First-principles data

r2SCAN meta-GGA predicts that Pt on Si's site next to Sb on Si's site in diamond cubic Si [Fd-3m] (net spin 0 μB at charge +1 and 1 μB at charge 0) (remark: such values missed their lab check) has a PL FWHM (0 K, hole capture, initial charge 0) of 0.10 eV.